InGaZnO4 in a low-density amorphous state at 5.53 g/cm³, Ga atom (bonded to 4 O at 1.80 to 1.90 Å), quenched structure 4, no defects by HSE06 on r²SCAN geometries (remark: such values missed their lab check; a learned potential made the glass) -> C_Q(⁷¹Ga) -16.1 MHz